Computed values

monoclinic Sb3AlNAs3 in Cm, +3% biaxial strain in the (001) plane by DFT-r2SCAN (remark: doubtful: it relaxed to a cell whose proportions differ from the given one's by over 8%) -> lowest optical phonon at the zone centre (negative if imaginary) 21.43 cm⁻¹
Fe2Pt in Cmmm, on the lattice of Fe2Co by MACE-MPA-0 (machine-learned potential) -> lowest optical phonon at the zone centre (negative if imaginary) 51.36 cm⁻¹
cubic FeOsRhGe in F-43m by DFT-r2SCAN -> lowest optical phonon at the zone centre (negative if imaginary) 174.6 cm⁻¹
monoclinic Be3ZnSeTe3 in Pm, +2% biaxial strain in the (100) plane by HISS+SOC -> lowest optical phonon at the zone centre (negative if imaginary) 61.64 cm⁻¹